Simulation summary

DFT (r2SCAN) run on NbWMo2Si8 in Pmmm finished: electron-phonon interaction constant lambda = 0.236, average distance an electron travels between collisions at 300 K = 10.65 nm
DFT-PBEsol run on Hf3TaN4 in Pmm2, +1.5% uniaxial strain along [100] finished: electron-phonon interaction constant lambda = 0.424, average distance an electron travels between collisions at 300 K = 7.003 nm
DFT-PBEsol run on Zr3Mg in Pm-3m, no. 221 finished: electron-phonon interaction constant lambda = 0.492, average distance an electron travels between collisions at 300 K = 2.903 nm
DFT (r2SCAN) run on Ta2NbN3 in Ima2 finished: electron-phonon interaction constant lambda = 0.123, average distance an electron travels between collisions at 300 K = 30.78 nm